Calculated properties

[r²SCAN on r²SCAN+rVV10 geometries] dried a-SiO2 slab with a free OH coverage of 1.4 nm⁻² and strained Si exposed at the surface, O atom (bonded to C and Hf, and to Si of the surface; O-C 1.44 Å, O-Hf 2.14 Å, O-surface Si 1.75 Å) of intact adsorbed Hf(OMe)4, adsorbed at a surface density of 0.69 × 10¹⁴ per cm² (remark: one small patch, and a learned potential made the glass; the surface is metastable, as it has a lower form; at best metastable, as a reacted form is lower): ground-state Bader charge of O = -1.35 e, atoms-in-molecules (AIM) charge on O with the core vacancy present and its charge counted = -0.79 e, adsorbate Bader electron gain in the core-hole state (overstates charge transfer) = 0.14